Simulation summary

Compound & Space group & Case & Theory & Remark & Result \\
\hline
monoclinic HfO2 & - & Nb–N complex (Nb_{Hf}–N_{i}), charge -1, spin 1/2, about C1 symmetry, nucleus: O with 1 N at 1.43 Å, 1 Nb at 2.00 Å and 3 Hf at 2.44 to 2.86 Å, part of the defect, 2.0 Å from the atom with the most spin & DD-PBE0 on HSE06 geometries & this charge is never the stable one & ¹⁷O isotropic hyperfine coupling constant 0.85 MHz; electron–nuclear dipolar coupling constant T for ¹⁷O (A∥ = A_iso + 2T) 2.49 MHz; nuclear quadrupole coupling constant of ¹⁷O -11.6 MHz; spin density integrated over the atom's Voronoi cell -0.005 electrons \\
m-ZrO2 & - & Ga–Ga complex (Ga_{Zr}–Ga_{Zr}), charge -1, spin 1/2, about C1 symmetry, nucleus: O with 1 Ga at 1.91 Å and 2 Zr at 2.17 to 2.22 Å, 2.5 Å from the atom with the most spin & r²SCAN on HSE06 geometries & this charge is never the stable one; in a test radical the isotropic part was over 25% off the all-electron value & ¹⁷O isotropic hyperfine coupling constant -32.4 MHz; electron–nuclear dipolar coupling constant T for ¹⁷O (A∥ = A_iso + 2T) -24.7 MHz \\
α-Al2O3 & R-3c & C on O's site next to Si on Al's site, charge +2, spin 1/2, about C1 symmetry, nucleus: O with 4 Al at 1.86 to 2.12 Å, 2.53 Å from the atom with the most spin & DD-PBE0 on HSE06 geometries & - & ¹⁷O isotropic hyperfine coupling constant -24.1 MHz; electron–nuclear dipolar coupling constant T for ¹⁷O (A∥ = A_iso + 2T) -8.79 MHz; nuclear quadrupole coupling constant of ¹⁷O 2.11 MHz; spin density integrated over the atom's Voronoi cell 0.053 electrons \\